{"formula": "NaCl-type Al0.67Sc0.33N with In substituting 12.5% of the cations", "case": "fully relaxed Al26Sc16In6N48 supercell, one special quasi-random structure", "xc": "HSE06 on r²SCAN+rVV10 geometries", "remark": "this method missed its lab check", "theoretical energy band gap (counting any defect levels) [eV]": 2.75}
{"formula": "wurtzite AlN with Be on 16.7% of the cation sites and Ti on 16.7% of the cation sites", "case": "stress-free, one quasi-random Al32Be8Ti8N48 cell", "xc": "HSE06 hybrid DFT", "remark": "this method missed its lab check", "theoretical energy band gap (counting any defect levels) [eV]": 3.14}
{"formula": "wurtzite AlN in which Mg replaces 4.17% of the cations and O replaces 4.17% of the anions", "case": "fully relaxed Al46Mg2N46O2 supercell, one special quasi-random structure", "xc": "DFT (PBEsol)", "remark": "the same calculation in HSE06 missed its lab check", "theoretical energy band gap (counting any defect levels) [eV]": 3.81}
{"formula": "SrTiO3 (perovskite)", "case": "stress-free, space group Cc", "xc": "HSE06 on r²SCAN+rVV10 geometries", "remark": "not checked against measurements", "theoretical energy band gap [eV]": 3.49}
{"formula": "wurtzite-type ZnO", "case": "(0001) film, equibiaxial strain -3% (tensile positive)", "xc": "DFT (PBEsol)", "remark": "the same calculation in HSE06 missed its lab check", "theoretical energy band gap [eV]": 0.67}
{"formula": "non-polar orthorhombic (Pbcn) HfO2 with Al on 12.5% of the cation sites and compensating vacancies on 3.12% of the O sites, with the dopants filling adjacent cation planes in turn, normal to the polar phase's a axis", "case": "Hf28Al4O62 cell at its equilibrium lattice parameters", "xc": "HSE06 on r²SCAN+rVV10 geometries", "remark": "not checked against measurements", "theoretical energy band gap (counting any defect levels) [eV]": 5.86}
{"formula": "wurtzite polymorph of AlN with As substituting for 4.17 of every 100 anions", "case": "Al48N46As2 cell at its equilibrium lattice parameters", "xc": "HSE06 hybrid DFT", "remark": "this method missed its lab check", "theoretical energy band gap (counting any defect levels) [eV]": 4.37}
{"formula": "Hf0.5Zr0.5O2 in the tetragonal P42/nmc structure with Be replacing 3.12% of the cations, charge-balanced by vacancies on 1.56% of the O sites", "case": "Zr16Hf15BeO63 SQS supercell, one configuration, matched to the polar phase's (111) plane at -2% biaxial strain, own lowest-energy orientation", "xc": "r2SCAN meta-GGA", "remark": "not checked against measurements; the tetragonal cell is distorted, and is tetragonal only on average", "theoretical energy band gap (counting any defect levels) [eV]": 4.53}
{"formula": "a bilayer of H-MoSTe (S-Mo-Te from the bottom) on WSe2 in AbA CaC stacking", "case": "sites lettered from the bottom, anions in capitals, strained to a common lattice", "xc": "r²SCAN+rVV10", "remark": "not checked against measurements", "theoretical energy band gap [eV]": 0.43}
{"formula": "the 180° domain wall on (21-30) in wurtzite AlP", "case": "an IDB* with a kink every 2½ cells, whose step moves those kinks", "xc": "HSE06 on r²SCAN+rVV10 geometries", "remark": "not checked against measurements; small changes of the gap are unreliable", "theoretical energy band gap (of a single domain, on the supercell's k-mesh) [eV]": 2.66, "theoretical energy band gap (with the walls, on the supercell's k-mesh) [eV]": 2.65, "VBM position relative to the single-domain VBM [eV]": 0.01, "conduction-band edge shift relative to a single domain [eV]": 0.00}
{"formula": "calcium and vanadium co-doped zinc blende AlN, 8.33 at.% Ca and 4.17 at.% V on the cation sublattice", "case": "fully relaxed Al42Ca4V2N48 supercell, one special quasi-random structure", "xc": "r2SCAN meta-GGA", "remark": "the same calculation in HSE06 missed its lab check", "theoretical energy band gap (counting any defect levels) [eV]": 0.61}
{"formula": "gadolinium-doped GaN, hexagonal BN-like polymorph with planarity enforced, 8.33% cation-site doping", "case": "epitaxially strained to the (0001) plane of the wurtzite phase at 0% biaxial strain, single Ga44Gd4N48 SQS", "xc": "DFT (PBEsol)", "remark": "the same calculation in HSE06 missed its lab check; 4f levels left out", "theoretical energy band gap (counting any defect levels) [eV]": 1.76}
{"formula": "layered hexagonal (held flat) Al0.67Sc0.33N with Be on 18.8% of the cation sites and compensating vacancies on 6.25% of the N sites", "case": "stress-free, one quasi-random Al23Sc16Be9N45 cell", "xc": "HSE06 on r²SCAN+rVV10 geometries", "remark": "this method missed its lab check", "theoretical energy band gap (counting any defect levels) [eV]": 2.63}
{"formula": "AlN (wurtzite), Zn content 16.7% and Ti content 16.7% of cation sites", "case": "(0001)-oriented film at -2% biaxial strain, single Al32Zn8Ti8N48 special quasirandom structure", "xc": "r2SCAN meta-GGA", "remark": "the same calculation in HSE06 missed its lab check", "theoretical energy band gap (counting any defect levels) [eV]": 1.46}
{"formula": "zinc blende AlN with Sb on 16.7% of the cation sites", "case": "stress-free, one quasi-random Al40Sb8N48 cell", "xc": "HSE06 on r²SCAN+rVV10 geometries", "remark": "this method missed its lab check", "theoretical energy band gap (counting any defect levels) [eV]": 1.34}
{"formula": "anatase-type TiO2 containing 1 oxygen vacancy and 2 Ti-site La for every 16 formula units", "case": "minimum-energy configuration among those examined, symmetry P1, at zero applied stress", "xc": "HSE06 on r²SCAN+rVV10 geometries", "remark": "not checked against measurements; the anatase cell is partly reconstructed; functionals give different space groups", "theoretical energy band gap [eV]": 3.67}
{"formula": "polar o-Hf0.5Zr0.5O2 with 3.12% of the cations replaced by Mg and 1.56% of the O sites left vacant as compensation", "case": "ε = 0% (biaxial), (111) film, Zr16Hf15MgO63 SQS supercell, uniform P reversal, spacer and polar layers trading places", "xc": "HSE06 on r²SCAN+rVV10 geometries", "theoretical energy band gap (at the transition state) [eV]": 5.52}
{"formula": "5-layer stack of BN in Ab Bc Cb Bc Cb stacking", "case": "stacking notation starts at the bottom, capitals mark anions", "xc": "HSE06 on r²SCAN+rVV10 geometries", "remark": "not checked against measurements", "theoretical energy band gap [eV]": 5.46}
{"formula": "polar orthorhombic (Pca21) HfO2 with Ce on 12.5% of the cation sites", "case": "(001) film at +2% biaxial strain, one quasi-random Hf28Ce4O64 cell", "xc": "DFT-LDA", "remark": "not checked against measurements", "theoretical energy band gap (counting any defect levels) [eV]": 1.97}
{"formula": "orthorhombic LaInO3", "sg": "Pnma, orthorhombic", "xc": "r²SCAN+rVV10", "remark": "this method missed its lab check", "theoretical energy band gap [eV]": 3.53}
{"formula": "polar orthorhombic (Pca21) ZrO2 with Zn on 9.38% of the cation sites and compensating vacancies on 4.69% of the O sites", "case": "stress-free, one quasi-random Zr29Zn3O61 cell", "xc": "DFT (PBEsol)", "remark": "not checked against measurements", "theoretical energy band gap (counting any defect levels) [eV]": 3.50}
{"formula": "monoclinic (P21/c) HfO2 with Ba on 3.12% of the cation sites and compensating vacancies on 1.56% of the O sites", "case": "clamped to the polar phase's (001) plane at +1% biaxial strain, in its own lowest orientation, one quasi-random Hf31BaO63 cell", "xc": "r2SCAN meta-GGA", "remark": "not checked against measurements", "theoretical energy band gap (counting any defect levels) [eV]": 4.58}
{"formula": "PtSe2 on ZrS2 (antiparallel heterobilayer, AbC AcB stacking)", "case": "stacking order: bottom → top, anions: uppercase, in-plane lattices: strained to match", "xc": "r²SCAN+rVV10", "remark": "not checked against measurements", "theoretical energy band gap [eV]": 0.67}
{"formula": "perovskite SrTiO3 with 1 Hf for Ti in 4 formula units", "case": "(001) film clamped to the lattice of SrRuO3, space group P4", "xc": "DD-PBE0 on r²SCAN+rVV10 geometries", "remark": "not checked against measurements; functionals give different space groups; for one orientation of the dopants", "theoretical energy band gap [eV]": 3.68}
{"formula": "Al/F co-doped ZrO2 (antipolar o-phase, Pbca, 6.25% Al on cation sites, 3.12% F on anion sites)", "case": "fully relaxed Zr30Al2O62F2 supercell, one special quasi-random structure", "xc": "HSE06 on r²SCAN+rVV10 geometries", "remark": "not checked against measurements", "theoretical energy band gap (counting any defect levels) [eV]": 5.28}
{"formula": "polar orthorhombic (Pca21) Hf0.75Zr0.25O2 with uncompensated vacancies on 3.12% of the O sites", "case": "stress-free, one quasi-random Hf24Zr8O62 cell", "xc": "DFT-LDA", "remark": "not checked against measurements", "theoretical energy band gap (counting any defect levels) [eV]": 1.23}
{"formula": "polar orthorhombic (Pca21) HfO2 with Al on 6.25% of the cation sites, Ce on 3.12% of the cation sites and compensating vacancies on 1.56% of the O sites", "case": "stress-free, one quasi-random Hf29Al2CeO63 cell", "xc": "DFT (PBEsol)", "remark": "not checked against measurements", "theoretical energy band gap (counting any defect levels) [eV]": 1.72}
{"formula": "rutile TiO2 with 1 Gd for Ti and 1 F for O in 8 formula units", "case": "lowest arrangement found, stress-free, space group P1", "xc": "DD-PBE0 on r²SCAN+rVV10 geometries", "remark": "not checked against measurements; 4f levels left out", "theoretical energy band gap [eV]": 3.69}
{"formula": "polar orthorhombic (Pca21) Hf0.5Zr0.5O2", "case": "(111) film at 0% biaxial strain, one quasi-random Hf16Zr16O64 cell", "xc": "r²SCAN+rVV10", "remark": "not checked against measurements", "theoretical energy band gap [eV]": 4.58}
{"formula": "GaN (wurtzite), Mg content 16.7% and Zr content 16.7% of cation sites", "case": "stress-free, single Ga32Mg8Zr8N48 special quasirandom structure, lowest-barrier path found without constraints for polarization reversal in 48 formula units", "xc": "HSE06 on r²SCAN+rVV10 geometries", "theoretical energy band gap (at the transition state) [eV]": 2.64}
{"formula": "dual cation-doped m-Hf0.5Zr0.5O2 (P21/c) with La on 12.5% and Ge on 6.25% of cation sites and charge-compensating vacancies on 3.12% of O sites", "case": "fully relaxed Hf13Zr13La4Ge2O62 supercell, one special quasi-random structure", "xc": "r²SCAN+rVV10", "remark": "not checked against measurements", "theoretical energy band gap (counting any defect levels) [eV]": 3.88}
{"formula": "a 5-layer stack of MoS2 in AbA BcB CbC BcB CbC stacking", "case": "sites lettered from the bottom, anions in capitals", "xc": "DFT-LDA", "remark": "not checked against measurements", "theoretical energy band gap [eV]": 0.81}